1. CsBa₂Co₂F₁₁ [No. 119]: r²SCAN+U net moment 0.00 μB/atom
2. FeHfF₆ [No. 2]: r²SCAN+U largest spin moment within a sphere 3.49 μB
3. MgAg₃Ga [No. 14]: r²SCAN plasma frequency 5.66 eV, rms Fermi velocity 8.76 ×10⁵ m/s, resistivity times mean free path 14.4 ×10⁻¹⁶ Ω m², lowest plasma frequency 5.10 eV, highest plasma frequency 5.94 eV, resistivity times mean free path along best axis 13.1 ×10⁻¹⁶ Ω m²
4. Dy₂RhSi₃ [No. 194]: r²SCAN nearest neighbours (Rh–Si) 2.35 Å, nearest neighbours (Si–Si) 2.35 Å, nearest neighbours (Dy–Rh) 3.01 Å, nearest neighbours (Dy–Si) 3.03 Å
5. Li₃Y₂NpTe₆ [No. 12]: r²SCAN+rVV10 theoretical band gap 0.70 eV
6. LiTl₂AgSe₄ [No. 82]: r²SCAN+rVV10 electron density of states mass 0.077 m_e, effective density of conduction states at 300 K 5.3e+17 per cm³, distance to the next conduction band 1.72 eV, hole mass 0.83 m_e, hole density of states mass 2.0 m_e, effective density of valence states at 300 K 7.2e+19 per cm³
7. BaIn2Se2S2 [Cccm]: r²SCAN+rVV10 energy of formation -1.28 eV/atom
8. C₅H₆AgClN₂O₄ [No. 2]: r²SCAN+rVV10 gap slope with pressure -135 meV/GPa, theoretical gap slope with log volume 2.37 eV, theoretical least direct gap slope with log volume 2.87 eV, hydrostatic bulk modulus 17.6 GPa
9. Y₆Ag₅Ga [No. 65]: r²SCAN interband ε2 (3 eV) 7.6, interband ε2 (5 eV) 4.7
10. Ag₂SnTeS₂ [No. 36]: r²SCAN+rVV10 shear modulus 11.5 GPa, Young's modulus 32.0 GPa, Poisson ratio 0.40, density 5.45 g/cm³, hydrostatic bulk modulus 50.7 GPa, universal anisotropy index 0.29
11. HgZr₂Br₄ [No. 12]: r²SCAN+rVV10 volume 30.0 Å³/atom
12. URuH₆ [No. 166]: r²SCAN energy above hull 2 meV/atom, cohesive energy 3.50 eV/atom, density 8.90 g/cm³, formation energy with spin-orbit coupling -0.280 eV/atom
13. MgFe2O4 [P4122]: HSE sizes of the largest moments within atomic spheres (Fe) 3.99 μB; vs lab value: MgFe2O4 (spinel, Fd-3m): ordered moment = 2.48 μB (for Fe, Fe3+ on octahedral B site, 14 mol% Mg on A sites, neutron diffraction)
14. Rb4KTl3Br8 [R-3m]: r²SCAN + SOC valence spin splitting 0.00 meV, valence spin splitting coefficient α 0.00 eV Å, conduction spin splitting 0.00 meV, conduction spin splitting coefficient α 0.00 eV Å
15. CaAl2Ge2O8 [P-3]: r²SCAN quadrupole coupling size (Al) 2.33 MHz, highest NQR line (Al) 0.699 MHz, field gradient Vzz (Ge) -3.49 ×10²¹ V/m², field gradient's asymmetry (Ge) 0.00, quadrupole coupling size (Ge) 16.6 MHz, highest NQR line (Ge) 2.76 MHz
16. Sr₃Sn₂MoO₉ [No. 12]: r²SCAN+U electron mass (along b) 0.93 m_e, electron mass (at 19° from [101]) 6.2 m_e
17. Sc4Pd5Cu [P4/mmm]: r²SCAN interband ε2 (3 eV) 6.6, interband ε2 (5 eV) 12
18. C₁₀H₁₂MoO₂S₄ [No. 2]: r²SCAN+rVV10 hole mass (at 11° from [111]) 1.2 m_e, hole mass (at 15° from b) 2.4 m_e, hole mass (at 17° from a) 20 m_e
19. CaYCuS3 [Pnma]: r²SCAN theoretical band gap 1.52 eV
20. Zr₅NiPb₃ [No. 193]: r²SCAN elastic constant (C11) 198 GPa, elastic constant (C12) 78.0 GPa, elastic constant (C13) 59.7 GPa, elastic constant (C33) 186 GPa, elastic constant (C44) 58.0 GPa
21. KCuO2 [Cmcm]: r²SCAN bulk modulus 41 GPa
22. Ca₃Zn₃Al [No. 12]: r²SCAN shear modulus 21.7 GPa, Young's modulus 55.4 GPa, Poisson ratio 0.28, density 3.36 g/cm³, hydrostatic bulk modulus 42.0 GPa, universal anisotropy index 1.1
23. C₁₂H₁₂N₂O₄ [No. 2]: r²SCAN+rVV10 electrons per atom (filled shells, N 2p) 3.6, band centre from the valence band top (filled shells, N 2p) -6.03 eV
24. La₂Ag₃AuSn₄ [No. 115]: r²SCAN density 8.60 g/cm³